DFT results

crystal  space group  system  method  remark  result
C15 HfNi2  Fd-3m  Ti substituting for Hf, 1 in 8  optB86b-vdW  -  N(E) within ~0.4 eV of E_F 0.840 states/eV per atom
Cu3Co3NbTa  No. 187  -  DFT-r2SCAN  -  N(E) within ~0.4 eV of E_F 0.706 states/eV per atom
ordered Cd2.5Zn0.5PAs  No. 65  -  PBE+D3  -  N(E) within ~0.4 eV of E_F 0.083 states/eV per atom
Mg7Al  P-6m2  neutral Al vacancy, 48-atom cell  DFT-PBEsol  -  N(E) within ~0.4 eV of E_F 0.401 states/eV per atom
pyrite PdSe2  -  Cu dopant on a Pd site (CuPd), 25% Cu substitution  DFT-PBEsol  -  N(E) within ~0.4 eV of E_F 0.567 states/eV per atom
Ba5Si3  No. 130  -  DFT-PBE  doubtful: the average over energy may be far from the value at the Fermi level itself, and can even change the other way  N(E) within ~0.4 eV of E_F 0.559 states/eV per atom
AgLi  No. 141  -  DFT-PBE  -  N(E) within ~0.4 eV of E_F 0.306 states/eV per atom; orientationally averaged unscreened plasma frequency 6.654 eV; basal-plane Drude plasma energy ħω_p 6.081 eV; c-axis unscreened plasma energy 7.674 eV; orientation-averaged ρλ product 10.80 10⁻¹⁶ Ω m²; ρ_0λ within the basal plane 12.42 10⁻¹⁶ Ω m²
CuPt-ordered GaAs0.5Sb0.5  No. 160  -  DFT-PBE  -  N(E) within ~0.4 eV of E_F 0.037 states/eV per atom
Si4GeC3  No. 215  N dopant on a Ge site (NGe), 1 of 4 replaced  r2SCAN+rVV10  -  N(E) within ~0.4 eV of E_F 0.044 states/eV per atom
La3In4Cl  I4/mcm  -  WC  -  N(E) within ~0.4 eV of E_F 0.452 states/eV per atom
ordered SnSSe0.25Te0.75  No. 8  -  DFT-PBE  -  N(E) within ~0.4 eV of E_F 0.230 states/eV per atom
AlSb2BiTe5  No. 156  neutral Te vacancy defect (VTe) (site 3 of 5), simulation box of 36 atoms  DFT (LDA)  -  N(E) within ~0.4 eV of E_F 0.416 states/eV per atom
Fe2CoO4  No. 227  -  DFT-PBE  -  N(E) within ~0.4 eV of E_F 0.750 states/eV per atom; spin polarization near E_F -94.76 %; largest on-site spin moment 2.289 μB
NbW2VS8  No. 25  As dopant on a S site (As(S)) (next to 2 Nb and 1 W), 6.25% As substitution  PBE+D3(BJ)  doubtful: the average over energy may be far from the value at the Fermi level itself, and can even change the other way  N(E) within ~0.4 eV of E_F 0.496 states/eV per atom
Al2NiRu  No. 123  neutral Ni vacancy defect (VNi), simulation box of 32 atoms  DFT-r2SCAN  -  N(E) within ~0.4 eV of E_F 0.338 states/eV per atom
TaWMoN3  R3  Pb substituting for W, under +0.75% of biaxial strain in the (0001) plane, 1 in 4  DFT-r2SCAN  -  N(E) within ~0.4 eV of E_F 0.411 states/eV per atom
FePt2Ag  C2/m  -  WC  -  N(E) within ~0.4 eV of E_F 0.787 states/eV per atom; spin polarization near E_F -57.14 %; largest on-site spin moment 3.322 μB
IrLaSi3  No. 107  neutral O interstitial (O(i)), simulation box of 25 atoms  AM05  -  N(E) within ~0.4 eV of E_F 0.303 states/eV per atom
ordered Ta0.5Nb0.5N  No. 174  -  DFT-PBE  -  N(E) within ~0.4 eV of E_F 0.124 states/eV per atom
MoNbS4  No. 8  -  GFN1-xTB (tight binding)  doubtful: it relaxed to a cell whose proportions differ from the given one's by over 8%  N(E) within ~0.4 eV of E_F 0.579 states/eV per atom
Ni4GeSi  Pmn21  -  r2SCAN+SOC  -  N(E) within ~0.4 eV of E_F 0.414 states/eV per atom
ordered Hf0.5Ti0.5SeTe  No. 10  I dopant on a Se site (ISe), 1 of 8 replaced  PBE+D3(BJ)  -  N(E) within ~0.4 eV of E_F 0.368 states/eV per atom
Si7C  P-43m  neutral C interstitial, 32-atom cell  DFT-PBE  -  N(E) within ~0.4 eV of E_F 0.120 states/eV per atom
ordered W0.5Mo0.5N  No. 194  neutral O interstitial (O(i)), simulation box of 32 atoms  DFT-PBEsol  -  N(E) within ~0.4 eV of E_F 0.341 states/eV per atom